First-principles data

Calculations on Er on Mg's site in Mg3CdTe4 (P-43m) (an ordered alloy) with r²SCAN+rVV10 with HSE06 band edges (remark: this method missed its lab check) yield a lowest value of q among the stable charge states of -1 e.

Calculations on Rh_Cd in wurtzite cadmium sulphide with r²SCAN+rVV10 with HSE06 band edges yield a lowest value of q among the stable charge states of 0.00 e.